Al1 In2 Sb3 (I-4m2), In$_{i}$ center, at the chemical potential limit most favorable to the defect / r2SCAN+rVV10 with HSE06 band edges / formation energy with the Fermi level at midgap 1.89 eV
SrCaSn (Pnma), Ca vacancy, in the growth that favours it most / r2SCAN with HSE06 band edges / formation energy with the Fermi level at midgap 1.38 eV
zinc-blende gallium(III) arsenide (F-43m), Na$_{Ga}$ center, at the chemical potential limit most favorable to the defect / r2SCAN with HSE06 band edges (remark: further charges may be stable) / formation energy with the Fermi level at midgap 2.19 eV
Ag1 Ga1 Se4 Zn2 (Pm), V$_{Se}$ center, lattice site 1a (0.14 0 0.34), growth environment most favourable for its incorporation / r2SCAN with HSE06 band edges (remark: further charges may be stable) / formation energy with the Fermi level at midgap 1.89 eV
FePS (P21/c), Br on S's site, in the growth that favours it most / r2SCAN with HSE06 band edges / formation energy with the Fermi level at midgap 2.62 eV
SrSc2O4 (Pnma), interstitial H, in the growth that favours it most / r2SCAN with HSE06 band edges / formation energy with the Fermi level at midgap 0.91 eV
Zn2SeS (P-4m2), N on S's site, in the growth that favours it most / r2SCAN with HSE06 band edges / formation energy with the Fermi level at midgap 1.62 eV
Mg2 Te3 Zn1 (Cc), F$_{Te}$ center, lattice site 4a (0.38 0.08 0.14), growth environment most favourable for its incorporation / r2SCAN+rVV10 with HSE06 band edges / formation energy with the Fermi level at midgap 1.83 eV